{"compound": "K2CdCr2O8·2H2O", "space_group": "P-1, no. 2", "system": "(110) facet, terminated by O over O and H, from the bulk band edges", "method": "r2SCAN meta-GGA", "ionisation energy [eV]": 7.34}
{"compound": "ordered GeSe1.5S0.5", "space_group": "Cm, no. 8", "system": "(20-1) facet, terminated by Se over S, from the bulk band edges", "method": "HSE06 hybrid DFT", "ionisation energy [eV]": 6.49}
{"compound": "wurtzite GaP", "system": "(10-10) facet, terminated by GaP over GaP, from the bulk band edges", "method": "r2SCAN meta-GGA", "ionisation energy [eV]": 5.38, "measured": "GaP (F-43m): ionisation energy 6.01 eV"}
{"compound": "alpha-MnSe", "system": "(311) facet, terminated by half a layer of Se over Mn, from the bulk band edges", "method": "HSE06 hybrid DFT", "ionisation energy [eV]": 5.63}